According to DFT (PBE), Cl1 Co9 (space group I4/mmm, no. 139) has a volume of 13.1 Å³ per atom. According to DFT (PBE), Li2HfO3 (space group C2/c) has a volume of 10.2 Å³ per atom. According to HSEsol, K2PdS2 (space group Immm) has a volume of 23.4 Å³ per atom. According to DFT (r2SCAN), F1 Fe2 O2 (space group C2/c, no. 15) has a volume of 10.8 Å³ per atom.